{"formula": "pyrite-type GeN2", "sg": "Pa-3, cubic", "case": "+0.5% biaxial strain in the (001) plane", "xc": "r²SCAN+D3(BJ)", "computed minimum vertical band gap [eV]": 3.439}
{"formula": "SnSi9", "sg": "Imm2, orthorhombic", "case": "on the lattice of GeSi9", "xc": "LAK", "computed minimum vertical band gap [eV]": 0.718}
{"formula": "Sb2Se2Te", "sg": "R-3m, rhombohedral", "case": "+1.5% shear strain between [11-20] and [0001]", "xc": "r²SCAN+D3(BJ)", "computed minimum vertical band gap [eV]": 0.579}
{"formula": "ScZn2SbO6", "sg": "R3", "case": "+2.4% uniaxial strain along [0001]", "xc": "LDA", "computed minimum vertical band gap [eV]": 2.382}